Calculated properties

* SrNb$_{8}$O$_{14}$ [Pbam], temperature: 600, bands: hse06, carriers: electrons, doping: 19: perturbation theory (r²SCAN) ε$_{inf}$ specified in the AMSET settings 11.0
* ReTe$_{2}$ [P$\bar{1}$]: perturbation theory (r²SCAN) ε$_{inf}$ specified in the AMSET settings 14.0
* Li$_{2}$Tl$_{2}$GeTe$_{4}$ [Fmm2]: perturbation theory (r²SCAN) ε$_{inf}$ specified in the AMSET settings 10.0
* Mg$_{2}$TaN$_{3}$ [Cmc2$_{1}$]: perturbation theory (r²SCAN) ε$_{inf}$ specified in the AMSET settings 4.9
* Bi3SbTe6 [R-3m]: perturbation theory (r²SCAN) ε$_{inf}$ specified in the AMSET settings 26.6
* ordered Hg$_{0.2}$Zn$_{0.8}$S [R3m]: perturbation theory (r²SCAN) ε$_{inf}$ specified in the AMSET settings 6.0
* ScInSe$_{3}$ [Cmc2$_{1}$]: perturbation theory (r²SCAN) ε$_{inf}$ specified in the AMSET settings 7.3
* PbZrO$_{4}$ [I4$_{1}$/a]: perturbation theory (r²SCAN) ε$_{inf}$ specified in the AMSET settings 6.0
* chalcopyrite BeSnAs$_{2}$, temperature: 900, bands: hse06, carriers: holes, doping: 19: perturbation theory (r²SCAN) ε$_{inf}$ specified in the AMSET settings 11.5
* Sb2TeSe2 [R3m]: perturbation theory (r²SCAN) ε$_{inf}$ specified in the AMSET settings 25.7
* spinel Na$_{2}$WO$_{4}$: perturbation theory (r²SCAN+U) ε$_{inf}$ specified in the AMSET settings 2.7
* ZnGa$_{2}$GeN$_{4}$ [I$\bar{4}$2m]: perturbation theory (r²SCAN) ε$_{inf}$ specified in the AMSET settings 5.6